Computed values

| compound | space group | method | remark | energy of formation [eV per atom] |
|---|---|---|---|---|
| monoclinic InAl$_2$P$_3$ | Cc | r2SCAN | - | -0.6 |
| Hf2CrN3 | Immm | N12 | doubtful: it includes the strain energy of another functional's geometry | -1.2 |
| Co2PdNi | P3m1 | r2SCAN | - | 0.1 |
| triclinic Hf$_2$Zr$_4$S$_3$ | P$\bar{1}$ | PET-MAD-S 1.6 (machine-learned potential) | - | -1.2 |
| orthorhombic MnFeB$_2$ | Amm2 | LDA | doubtful: it includes the strain energy of another functional's geometry | -0.5 |
| tetragonal OsIn$_3$ | P4$_2$/mnm | PET-OMat-S (machine-learned potential) | - | 0.0 |
| tetragonal ordered In$_{0.4}$Ga$_{0.6}$P | I$\bar{4}$m2 | r²SCAN+SOC | doubtful: it includes the strain energy of another functional's geometry | -0.4 |
| VCr3 | Cmcm | PET-OMat-S (machine-learned potential) | - | -0.1 |
| Y3Ni2Si2 | Immm | r2SCAN | - | -0.7 |
| orthorhombic Ga$_2$AlP$_2$Sb | Imm2 | r²SCAN+SOC | doubtful: it includes the strain energy of another functional's geometry | -0.4 |
| orthorhombic Cd$_2$HgSe$_2$Te | Imm2 | r2SCAN | - | -0.5 |
| orthorhombic Hf$_2$WTiO$_8$ | Imm2 | LDA | doubtful: it includes the strain energy of another functional's geometry | -3.3 |
| rhombohedral Ca$_4$NiS$_6$ | R$\bar{3}$c | PBEsol | - | -1.5 |
| orthorhombic Y$_2$InN | Cmcm | TM | doubtful: it includes the strain energy of another functional's geometry | -1.2 |
| orthorhombic K$_8$Na$_3$LiP$_4$ | Imm2 | PET-OMat-S+D3(BJ) (machine-learned potential) | - | -0.3 |
| trigonal Sc$_3$Cu$_3$SeS$_5$ | P31m | PBEsol | - | -1.3 |
| orthorhombic Hf$_2$TiN$_2$O$_3$ | Amm2 | LDA | doubtful: it includes the strain energy of another functional's geometry | -3.1 |
| tetragonal ScZrTiAl | P4/nmm | MACE-MPA-0 (machine-learned potential) | - | -0.2 |
| rhombohedral Sc$_4$Pt$_3$Ga | R$\bar{3}$m | PET-OMat-S (machine-learned potential) | - | -1.1 |
| L12-ordered AgCu$_3$ | - | LDA | doubtful: it includes the strain energy of another functional's geometry | 0.1 |
| monoclinic Sr$_2$Ag$_2$ZrSe$_4$S | Cm | PBEsol | - | -1.3 |
| MgFe2 | P63/mmc | HSE06 | doubtful: it includes the strain energy of another functional's geometry | 0.2 |
| hexagonal CaMgCu | P$\bar{6}$2m | PBEsol | - | -0.1 |
| VPd | P4/nmm | HSE06 | doubtful: it includes the strain energy of another functional's geometry | -0.3 |
| hexagonal Sc$_6$IrAs$_2$ | P$\bar{6}$2m | BEEF-vdW | doubtful: it includes the strain energy of another functional's geometry | -0.9 |
| Cu4TiTe4 | I-42m | r2SCAN | - | -0.4 |
| Hf3GeCN | P-3m1 | PET-OMAD-S (machine-learned potential) | - | -1.2 |
| RhPt3Zn4 | P4/mmm | r²SCAN+SOC | - | -0.6 |
| Pd2Pt2Ni4SiGe3 | Pm | PBEsol | - | -0.5 |
| trigonal Ni$_2$CuIn$_2$ | P3m1 | BLYP | doubtful: it includes the strain energy of another functional's geometry | 0.0 |
| orthorhombic W$_3$TaMo$_2$Al$_2$ | Pmm2 | r2SCAN | - | -0.2 |
| CdSiAsP | I212121 | r²SCAN+D4 | doubtful: it includes the strain energy of another functional's geometry | -0.2 |